Simulation summary

Compound	Space group	Method	Density of states within about 0.4 eV of the Fermi energy [states/eV per atom]
PtSe	R-3m	rev-vdW-DF2	0.536